Computed values

Compound  Space group  Theory  Remark  Enthalpy of formation [eV per atom]
Zr3Rh2PdAl3  P-62m, hexagonal  SevenNet-l3i5 (machine-learned potential)  -  -0.84
Mg2Ge4S3Se3  Cm, monoclinic  DFT-PBEsol  -  -0.59
TiNi2Si2  I4/mmm  DFT-PBEsol  -  -0.71
MnPd5  Cmmm, orthorhombic  DFT-HSE06  -  -0.40
CdZn4S3Se2  R3m  DFT (LDA)  -  -0.76
ScRhCuAu  Pmmm  PET-MAD-S 1.6 (machine-learned potential)  -  -0.63
AgZnSn  P63mc  DFT-HSE06  doubtful: it includes the strain energy of another functional's geometry  0.15
RhAsTe  Pca21  DFT (LDA)  doubtful: it includes the strain energy of another functional's geometry  -0.52
In3Al4P4As3  R3m, rhombohedral  DFT-PBEsol  -  -0.35
NbNiSi  P63mc  DFT-HSE06  -  -0.63
MgSnO3 (magnesium metastannate)  R32, rhombohedral  DFT (LDA)  -  -2.42
Rh4As4Se3S  R3, rhombohedral  DFT (LDA)  doubtful: it includes the strain energy of another functional's geometry  -0.65
CaMn2Bi2  P21/m, monoclinic  PET-OMat-S (machine-learned potential)  not the ground state  -0.07
K2FBr  R-3m, rhombohedral  DFT (LDA)  doubtful: it includes the strain energy of another functional's geometry  -2.37
Sc2CoRu2Ir  C2/m, monoclinic  DFT-r2SCAN  -  -0.52
Ti4GaSnN2  P-6m2, hexagonal  rev-vdW-DF2  doubtful: it includes the strain energy of another functional's geometry  -1.24
Cs2Pb2STe2  C2/m, monoclinic  DFT-r2SCAN  -  -0.88
rhombohedral lanthanum gallate  -  DFT-r2SCAN  -  -2.97
Ti2Zr4B3C  C2  r2SCAN+SOC  -  -0.51
PbHgBr2I2  C2/m  HSE06+D3(BJ)  -  -0.87
Sc5Co4Pd  P4/mmm, tetragonal  PET-OMat-S (machine-learned potential)  -  -0.47
BaMg2P2O8  R-3, rhombohedral  DFT-PBEsol  -  -2.79
MgAg2SnS4  I-42m, tetragonal  vdW-DF3-opt1  -  -0.62
AgCuGa2  I4/mmm, tetragonal  r2SCAN-L  -  0.10